At the r2SCAN+rVV10 level, CsHgPuS₃ (No. 63) shows a magnetic moment of 0.83 μB/atom. According to r2SCAN, TiV₂B₆ (No. 191) has an optical absorption per unit volume of a small spherical particle in water between 400 and 700 nm of 15 μm²/μm³ and an optical absorption per unit volume of a small spherical particle in water between 700 and 1350 nm of 5.8 μm²/μm³.